Crystal, Symmetry, Case, Theory, Remark, Result
F on O's site in amorphous In-Ga-Zn oxide (In:Ga:Zn = 1:3:2), -, mean over sites, DD-PBE0, a learned potential made the glass; not checked against measurements, "Fermi level, counted upwards from the conduction band minimum, at which the ion takes two electrons and parts into a neutral O vacancy and a distant ion (charge +1) -0.24 eV"
polar Pca2₁ Hf₀.₅Zr₀.₅O₂ with cation-site fractions of 6.25% Mg and 12.5% Nb, -, "no applied stress, one quasirandom Hf₁₃Zr₁₃Nb₄Mg₂O₆₄ supercell, lowest-energy route found for polarity inversion of 32 f.u., path unconstrained", LDA, not checked against measurements, switching barrier 41.8 meV per formula unit
structurally distorted (100)-oriented cubic TaN with a bare surface, -, "O atom (bonded to C and Si, and to Ta of the surface; O-C 1.44 Å, O-Si 1.70 Å, O-surface Ta 2.23 Å) of intact adsorbed Si(OEt)4, adsorbed at an areal density of 0.65/nm²", r2SCAN on r2SCAN+rVV10 geometries, "the thin slab distorts; the surface is metastable, as it has a lower form", Bader charge of O (ground state) -1.38 e
C on Si's site near the interface of SiO2 on 4H-SiC(11-20), -, "2.0 Å into the amorphous SiO2 from interface 2, at a site bonded to 1 C + 3 O", HSE06, one site in one model; one charge is only metastable; includes a wider rearrangement of the stack; not converged with the cell's size; its depth differs with its charge; this method missed its lab check; includes rebonding, vertical level above valence band of 4H-SiC (charge -2 to -1) 1.32 eV; relaxation energy after the vertical transition (charge -2 to -1) 1.83 eV; mass-weighted displacement ΔQ between the charge states (-1/-2) 9.4 amu^½ Å
clean (100) surface of germanium with p(2×2) ordering of buckled dimers, -, "adsorbed product of the step Ti(NMe2)4 → Ti(NMe2)3* + NMe2*, adsorbed at an areal density of 0.78/nm²", r2SCAN on r2SCAN+rVV10 geometries, the product may have lower forms, shift of the vacuum level by the adsorbate (relative to the adsorbate-free surface) -1.33 eV
Ta5N6, P63/mcm, interstitial Au, r²SCAN, -, Bader charge of Au 0.27 e; magnetic moment of Au 0 μB; relaxation volume 17.8 Å³; shortest Au-N distance 1.93 Å
monoclinic HfO2, P21/c, "Ba on Hf's site next to Ta on Hf's site, charge -2, spin 1/2, about C1 symmetry, nucleus: Hf with 7 O at 2.05 to 2.25 Å, 3.49 Å from the atom with the most spin", PBEsol on HSE06 geometries, hardly checked against measurements for such a metal; the isotropic part lacks core polarization, isotropic ¹⁷⁷Hf hyperfine coupling a 5.33 MHz; axial ¹⁷⁷Hf hyperfine coupling b (A∥ = a + 2b) -0.25 MHz
Al3 Pt2, "P-3m1, #164", "free-standing wire, 0.81 nm across and running along [0001],, modeled as a periodic Al₁₀Pt₇ cell of 17 atoms", r²SCAN, -, mean change in bond length on relaxing from the ideal cut -1.7 %; largest distance between nuclei across the wire 7.0 Å